DFT results

harmonic transition-state theory on r²SCAN+rVV10//rev-vdW-DF2 gives the elementary step RuCl2(CO)3* → RuCl(CO)3* + Cl* on the Ru/Si-terminated (110) surface of RuSi in the CsCl structure type (remark: the same calculation in rev-vdW-DF2 missed its lab check on barriers) a log10 k_f(200 °C) in s⁻¹ of 10.2, a log10 k_f(300 °C) in s⁻¹ of 10.7, a log10 k_f(400 °C) in s⁻¹ of 11.0, a log10 k_b (s⁻¹ per site, unit coverages) at 300 °C of 8.9 and a log10 of the reactive uptake coefficient per gas-surface collision at T = 300 °C of 0.0. CCSD(T)//ωB97X-D3(BJ) gives the gas-phase dissociative electron attachment e⁻ + BCl2(NMe2) → BCl2 + NMe2⁻ (remark: not checked against measurements) a thermochemical onset at 0 K of 4.89 eV. HSE06 predicts that H interstitial (H_i) near the interface, m-HfO2(001) on a-SiO2 (4.4 Å into the amorphous SiO2 from interface 2, bonded to 1 O at charge +1, bonded to 1 Si at charge -1, Fermi level at the VBM of monoclinic HfO2, against H2 molecules) (remark: one site in one model; not checked against measurements) has an E^f (q = 0) of 2.38 eV and an E^f (q = -1) of 5.00 eV. r²SCAN+rVV10 on rescaled PBEsol geometries predicts that a foreign Al atom on the (111) crystal face of copper (Cu) (Fm-3m, #225) ((557) vicinal, no reconstruction, ⟨110⟩/{100} steps, terrace width 12.4 Å, Al–Al separation 7.6 Å parallel to the step, energy zero: Al_Cu in the surface layer at mid-terrace) (remark: not checked against measurements) has a site energy for substitution of a step-edge Cu atom of 0.09 eV, a substitutional site energy at a surface-layer Cu position at the step bottom of 0.10 eV, an E_site (solute adatom attached to the step, μ_Cu = E_bulk per atom) of 0.45 eV and a site energy as a terrace adatom (extra Cu atom referenced to the bulk) of 1.32 eV. r²SCAN with spin–orbit coupling + Boltzmann transport with a constant mean free path predicts that YB6 (Pm-3m) (r2SCAN structure) (remark: the same calculation in r2SCAN missed its lab check) has a Hall carrier density at 295 K from the absolute value of the average Hall coefficient of 2.72 ×10²² cm⁻³ and a 295 K Hall mobility per nm of MFP of 1.49 cm²/Vs. r²SCAN+rVV10//rev-vdW-DF2 predicts that Ir(111)-adsorbed SiH2N(C(CH3)(NCH3))(CH3) (remark: the same calculation in rev-vdW-DF2 missed its lab check) has a formation energy ΔE_f with respect to gaseous CH4, NH3, SiH4 and H2 of 1.27 eV. PBE0-D3(BJ)//ωB97X-D3(BJ) gives the gas-phase dissociative electron attachment e⁻ + TaEtCl4 → TaEtCl3⁻ + Cl (remark: not checked against measurements; a ground state's spin is unsure) a thermochemical onset at 0 K of 2.52 eV. PBEsol on r²SCAN geometries gives vacancy-mediated Mn diffusion in hafnium mononitride (HfN) (Fm-3m, #225) (N-site substitutional–vacancy pair, vacancy also on the N site) (remark: not checked against measurements) a solute–vacancy binding energy (positive = attractive) of 0.10 eV. HSE06-D3(BJ)//r²SCAN+rVV10 predicts that the reaction Zr* + 4 F* + CH3OH(g) → ZrF3(OCH3)(g) + HF(g) at the added Zr atom (originally bonded to 6 F) on β-ZrF4(100) with one ZrF4 adunit (surface unit cell of 1.54 nm²) (remark: r2SCAN+rVV10 missed its lab check on which materials etch) has an overall reaction energy per atom removed of 1.96 eV. r²SCAN+rVV10 gives the etch step H(g) → H (on its neighbour Ge), with the surface's Ge-Ge parted (the first reaction of H• near the Ge-Ge back bond of (*Ge)2GeH2; once the site has reacted with 1 H2) on Si0.5Ge0.5(100)-(2×1), with one H on each dimer atom (surface unit cell of 1.22 nm²) (remark: one random arrangement of the alloy) a zero-point contribution to the reaction energy, referenced to the separated reactants and taken to the product of 0.19 eV. LDA on r²SCAN+rVV10 geometries predicts that an unsupported (110) nanosheet of 10 cation layers taken from cubic rock-salt MgO (Fm-3m) (2×2 in-plane cell, uptake of 2 HCl per face per 50 Å²) (remark: not checked against measurements) has a surface energy γ (mean of both faces, relative to the crystal and free HCl at 0 K) of 0.52 J m-2, an energy relative to the bulk rock salt (Fm-3m) phase and free HCl at 0 K of 80.4 meV per cation and an E_ads per HCl on the clean slab (negative if exothermic) of -3.142 eV. optB88-vdW//r²SCAN+rVV10 gives hexanethiol adsorbed on clean Mo(110) (1.12 nm² surface unit cell) (remark: not checked against measurements) an energy of molecular adsorption, with negative values meaning bound of -2.06 eV. B2GP-PLYP-D3(BJ)//ωB97X-D3(BJ) predicts that the electron-induced gas-phase heterolysis of Si(CF3)2 to Si(CF3)⁺ and CF3⁻ with rearrangement of the cation (remark: not checked against measurements) has a thermochemical onset at 0 K of 7.75 eV. HSE06-D3(BJ)//r²SCAN+rVV10 predicts that the reaction In* + 3 F* + pyridine(g) → In vacancy + InF3(py)(g) (py = pyridine) at a top In atom (originally bonded to 6 F) on (01-12)-oriented InF3 surface (surface unit cell of 1.17 nm²) (remark: not checked against measurements) has an overall reaction energy per atom removed of 3.25 eV. optB88-vdW//rev-vdW-DF2 predicts that the elementary step CH2CHCH2O* + O* → CH2CHCHO* + OH* on Ru(0001) (remark: not checked against measurements) has a ΔE_rxn (species adsorbed separately) of 0.35 eV. r²SCAN-D4/SMD//B3LYP-D4 with no outer waters predicts that the aqueous conversion of [Sr(NH3)(H2O)8]²⁺ (tricapped trigonal prismatic, singlet) to [Sr(NH3)(H2O)7]²⁺ (square antiprismatic, singlet) (reaction balanced with liquid water) (remark: not checked against measurements) has a standard Gibbs energy change at 25 °C of -6.4 kJ/mol. optB88-vdW//rev-vdW-DF2 predicts that the reaction Al(C2H5)(Cp)* → Al(Cp)* + C2H5* on Al-terminated Al3Ta(110) (remark: this method puts whole depositions too far uphill) has a ΔE_rxn (species adsorbed separately) of 0.10 eV. HSE06-D3(BJ) on r²SCAN+rVV10 geometries gives 1L-MoSe2 on polar 1L-CuBiP2Se6 (MoSe2 (2×2) on the copper side of the polar monolayer (1×1), the latter strained to match and polarized toward the interface) (remark: not checked against measurements) an electrostatic potential step ΔV (upper minus lower vacuum) of 0.286 V. rev-vdW-DF2 gives SiN(C(CH3)(NCH3))(CH3) adsorbed on Si-terminated NiSi2(111) a net QTAIM charge on the adsorbate of -0.28 e, a work function change upon adsorption at one adsorbate per 1.15 nm² of -1.67 eV and a top harmonic vibrational frequency of the adsorbed species of 3079 cm^-1. r²SCAN-D4/SMD//B3LYP-D4 predicts that the aqueous oxidation of the Si-Si bond of Si(OH)2F-SiH3 (a cluster model of silicon) by peracetic acid (3 further explicit waters, etchant at 1 mol/L, multistep oxidation) (remark: this method missed its lab check; the change with temperature is unreliable) has a base-10 logarithm of the per-bond Eyring rate in s⁻¹ at 80 °C and an etchant concentration of 1 mol L⁻¹ of 5.8. HSE06 gives Ge incorporated on the Ti sublattice (GeTi) in anatase titania (I4_1/amd, #141) (charge +1, spin 1/2, about Cs symmetry, nucleus: Ti with 6 O at 1.83 to 2.09 Å, 2.09 Å from the atom with the most spin) a ⁴⁷Ti Fermi contact term a_iso of 2.81 MHz, an axial component of the ⁴⁷Ti hyperfine tensor, (A∥ − a_iso)/2 of -0.19 MHz, a ⁴⁷Ti QCC of 22.7 MHz, a η_EFG of 0.07, an integrated spin magnetization in the atom's Voronoi volume of -0.022 electrons and an atomic s spin population ρ_s (PAW sphere) of -0.001 electrons. rev-vdW-DF2 gives RhCp adsorbed on Si-terminated MnP-type RhSi(011) (axes b < a < c) (remark: this method missed its lab check) a formation energy referenced to solid Rh and gas-phase CH4 and H2 of 4.45 eV. PBEsol predicts that the band of the antisymmetric Mo-F stretch of F bonded to Mo (mixed with the motion of the slab's own bonds; the higher in wavenumber of 2 such; 2 modes per cell) at the reacting site after the step N-MoF5* + NH3 → N-MoF4(NH2)* + HF (earlier: MoF6 binds at N-H and loses F as HF; one surface proton had also moved) on β-Si3N4(0001) with 6.0 NH2 and 6.0 NH per nm² (1.5 nm² cell) (remark: such values missed their lab check in r2SCAN+rVV10; the product may have lower forms; less sure, as it couples to atoms that were held) has a mean harmonic wavenumber weighted by IR intensity of 541 cm^-1. r²SCAN-D4//PBE0-D3(BJ) gives the gas-phase reaction Al(N(CH3)2)2(Me-amd) → Al(N(CH3)2)2 + Me-amd (Me-amd: N,N'-dimethylacetamidinate) (remark: not checked against measurements) a heat of reaction, ΔH, at 298 K of 459.0 kJ/mol.